Calculated properties

compound & space group & method & ΔHf [eV atom⁻¹] \\
\hline
bismuth oxytelluride & I4/mmm & r²SCAN & -1.0 \\
Zr5C4Cl2 & P-3m1 & r²SCAN & -1.3 \\
NdAl(BO3)2 & R-3 & r²SCAN & -3.1 \\
MgNi3O7 & P-1 & r²SCAN & -1.2 \\
ZnIn2GeN4 & I-42m & r²SCAN+rVV10 & -0.2 \\
InSb2Te4 & R-3m & optB86b-vdW & -0.2 \\
Cs5BiMo4O16 & C2/c & r²SCAN & -2.2 \\
Ag3Pb2Sn3P6 & I-43m & r²SCAN & 0.0 \\